First-principles data

formula & space group & method & nearest-neighbour bond length d(Ba–Pt) [Å] & nearest-neighbour bond length d(Ba–Se) [Å] \\
\hline
barium platinum selenide (Ba2PtSe) & P4/mmm & r2SCAN+rVV10 & 3.24 & 3.24 \\